## Al2O3 (aluminium oxide), PKA on the O sublattice, structure: corundum, PKA coordination: 4 Al, cell: 190 atoms, temperature: 0 K, recoil angle to [11-20]: ~3°, angle from head-on to a bonded neighbor: 24°, impact parameter: 0.2 Å (O atom 4.8 Å ahead), recoil energy: 42.8 eV, one trajectory
r2SCAN results
remark: not checked against measurements
E_stored (relaxed defect configuration): 11.68 eV

## aqueous [SbOF2(OH)3]²⁻, octahedral, singlet
ωB97M-V/SMD//B3LYP-D4 with 12 explicit outer waters results
net IAO charge on the outer-sphere waters: -0.52 e